wurtzite AlN (P6_3mc), Y replacing Al adjacent to a N vacancy (Y(Al)–V(N)), charge -1, spin 1, about Cs symmetry, nucleus: N with 4 Al at 1.87 to 1.94 Å, 3.56 Å from the atom with the most spin, mean of 2 alike | HSE (remark: the ground state is unsure) | p-projected spin magnetization within the atom's PAW sphere: 0.032 electrons